Calculated properties

r²SCAN predicts that Pd3Ge [I4/mcm] has a mass per unit volume of 10.93 g/cc, a formation energy ΔE_cp relative to the most competing phases of 21 meV atom⁻¹, a cohesive energy per atom of 4.46 eV atom⁻¹ and an electronic density of states at the Fermi level N(E_F) of 0.15 per eV per atom.
r²SCAN gives ε-NbN [P63/mmc] a mass per unit volume of 8.29 g/cc, a cohesive energy per atom of 6.77 eV atom⁻¹ and an electronic density of states at the Fermi level N(E_F) of 0.439 per eV per atom. When NbN (NaCl type, Fm-3m) is measured, the cohesive energy is 7.49 eV per atom. When NbN (rock-salt (B1), Fm-3m) is measured, the density is 8.48 g/cm³ (theoretical density from lattice constant).
r²SCAN predicts that Ir2LaP2 [P4/nmm] has a mass per unit volume of 11.43 g/cc, a formation energy ΔE_cp relative to the most competing phases of -72 meV atom⁻¹, a cohesive energy per atom of 6.12 eV atom⁻¹ and an electronic density of states at the Fermi level N(E_F) of 0.37 per eV per atom.
r2SCAN+rVV10 predicts that SnRbICl2 [Pnma] has a mass per unit volume of 3.91 g/cc and a cohesive energy per atom of 3.12 eV atom⁻¹.
GGA-PBE predicts that CeCs2F6 [P-3m1] has a mass per unit volume of 4.29 g/cc and a cohesive energy per atom of 4.79 eV atom⁻¹.
GGA-PBEsol gives K4Sc3Ti2S10 [C2/m] a mass per unit volume of 2.75 g/cc and an electronic density of states at the Fermi level N(E_F) of 0.24 per eV per atom.
GGA-PBE gives OsV [Pm-3m] a mass per unit volume of 14.55 g/cc, a formation energy ΔE_cp relative to the most competing phases of 9 meV atom⁻¹, a cohesive energy per atom of 7.12 eV atom⁻¹ and an electronic density of states at the Fermi level N(E_F) of 1.41 per eV per atom.
GGA-PBE predicts that Ti2B2N [R-3m] has a mass per unit volume of 4.86 g/cc, a formation energy ΔE_cp relative to the most competing phases of 13 meV atom⁻¹, a cohesive energy per atom of 6.98 eV atom⁻¹ and an electronic density of states at the Fermi level N(E_F) of 0.21 per eV per atom.
r2SCAN+rVV10 gives Tl2O5C [Fmm2] a mass per unit volume of 8.50 g/cc, a formation energy ΔE_cp relative to the most competing phases of 39 meV atom⁻¹ and a cohesive energy per atom of 4.34 eV atom⁻¹.
r²SCAN gives MnK4OF4 [R3m] a mass per unit volume of 2.92 g/cc and a cohesive energy per atom of 3.96 eV atom⁻¹.
r²SCAN gives Cr5NaSe8 [P-1] a mass per unit volume of 5.23 g/cc, a formation energy ΔE_cp relative to the most competing phases of 35 meV atom⁻¹, a cohesive energy per atom of 3.64 eV atom⁻¹ and an electronic density of states at the Fermi level N(E_F) of 0.04 per eV per atom.
GGA-PBE gives TiK2Se3 [Cmc2_1] a mass per unit volume of 3.23 g/cc and a cohesive energy per atom of 3.73 eV atom⁻¹.
GGA-PBE gives GaLaLi2Se4 [I-42m] a mass per unit volume of 4.81 g/cc, a formation energy ΔE_cp relative to the most competing phases of 35 meV atom⁻¹ and a cohesive energy per atom of 3.87 eV atom⁻¹.
r²SCAN gives PtCs2As2 [Cmcm] a mass per unit volume of 5.57 g/cc, a formation energy ΔE_cp relative to the most competing phases of 5 meV atom⁻¹ and a cohesive energy per atom of 3.21 eV atom⁻¹.
r²SCAN gives Sn2AuSr [Cmcm] a mass per unit volume of 7.84 g/cc, a formation energy ΔE_cp relative to the most competing phases of 10 meV atom⁻¹, a cohesive energy per atom of 3.54 eV atom⁻¹ and an electronic density of states at the Fermi level N(E_F) of 0.32 per eV per atom.
r²SCAN predicts that Pt2Gd [Pnma] has a mass per unit volume of 15.17 g/cc, a cohesive energy per atom of 6.15 eV atom⁻¹ and an electronic density of states at the Fermi level N(E_F) of 0.57 per eV per atom.